According to DFT-PBEsol, RbAu4Ga6 (P-6m2, hexagonal) has a ΔE_f of -0.26 eV/atom.